1. gas-phase Co(CO)4⁺ production via e⁻ + Co(CF3)(CO)4 → Co(CO)4⁺ + CF3 + 2e⁻: r2SCAN-D4//ωB97X-D3(BJ) (remark: not checked against measurements; a ground state's spin is unsure) minimum energy thermochemically required for the reaction at 0 K 10.20 eV
2. CH3CH(CH3)OH* → CH3C(CH3)OH* + H* on Ru(0001) at a DMBD precoverage of 1.3 nm⁻², 1.59 nm² cell, dmbd: 2,3-dimethylbutadiene: optB88-vdW//rev-vdW-DF2 (remark: the same calculation in rev-vdW-DF2 missed its lab check on clean surfaces' barriers) ETS − EIS, with the adsorbed reactant as initial state 0.79 eV
3. W(110), with half a layer of O in threefold hollows (2×1), C atom (in CH2O; bonded to H and O, and to W of the surface) of reacted HCOOH (split into CH2O (on W) and O (on W)), coverage 0.88 per nm²: RPBE ΔSCF on r2SCAN+rVV10 geometries (remark: its lab check passed, but had no case like this; other products may be lower) EB(C 1s) (EF = 0, calibrated to one experimental line) 284.31 eV
4. oxidative addition RhCl(CO)(g) + SiHCl3(g) → RhH(SiCl3)Cl(CO)(g): collision theory for hard spheres 5 Å across (remark: not checked against measurements; no saddle was found, and the real rate may be far lower; needs a change of spin, so may be far slower; another path, which needs no crossing of spins, may set the rate; may be far slower at low pressure) base-10 logarithm of an upper bound to the singlet-path bimolecular rate constant in cm³ molecule⁻¹ s⁻¹ at 100 °C in the high-pressure limit -9.6, base-10 logarithm of an upper bound to the singlet-path bimolecular rate constant in cm³ molecule⁻¹ s⁻¹ at 200 °C in the high-pressure limit -9.5, base-10 logarithm of an upper bound to the singlet-path bimolecular rate constant in cm³ molecule⁻¹ s⁻¹ at 300 °C in the high-pressure limit -9.5, base-10 logarithm of an upper bound to the singlet-path bimolecular rate constant in cm³ molecule⁻¹ s⁻¹ at 400 °C in the high-pressure limit -9.5